Calculated properties

Within r2SCAN, the (101) face of tetragonal Ag<sub>2</sub>Sc in I4/mmm (terminated by a half-occupied layer of Ag over Ag and, on the other side, terminated by a half-occupied layer of Ag over Sc) is found to have a mean surface energy of 1.57 J/m² and a mean tensile surface stress averaged over directions of 1.2 N/m.
H hopping between interstitial positions in cubic GaSb in F-43m (zinc-blende, q = -1) was studied in r2SCAN, where its migration barrier (in all three dimensions) equals 0.91 eV.
The (110) surface of Ge3N4 in I-43d (ending in half a plane of Ge over Ge and N) was studied in r2SCAN, where its outer atoms move out from slab middle (Ge) equals -0.05 Å.
The (001) face of monoclinic GaCu<sub>2</sub>Se<sub>2</sub>S in Cc (terminated by Se<sub>2</sub>S over CuGa and, on the other side, terminated by Cu over CuGa) was studied in r2SCAN, where its mean surface energy equals 0.57 J/m² and its mean tensile surface stress averaged over directions equals -0.2 N/m.
The (110) face of tetragonal NbHf<sub>4</sub>C<sub>4</sub> in I4/m (terminated by HfC over C and, on the other side, terminated by Nb over HfC) was studied in r2SCAN, where its mean surface energy equals 2.72 J/m² and its mean tensile surface stress averaged over directions equals 0.5 N/m.
Within r2SCAN, the (110) face of monoclinic LiGeTaO<sub>5</sub> in C2/c (terminated by Ge over LiO<sub>2</sub>) is found to have an outer atoms move out from slab middle (Ge) of -0.99 Å.
The (001) surface of Ga2SiTe in I-42d (ending in half a plane of Ga over SiTe, from the bulk band edges) was studied in HSE06, where its ionization potential equals 4.9 eV.
A beryllium divacancy in wurtzite BeO was studied in HSE06 (remark: v_Be–v_Be(-4) may not be converged; v_Be–v_Be can rearrange into a lower defect), where its binding energy (positive if they attract) (Fermi level at mid-gap) equals -2.27 eV and its binding energy (positive if they attract) (Fermi level at the conduction band's bottom) equals -2.27 eV.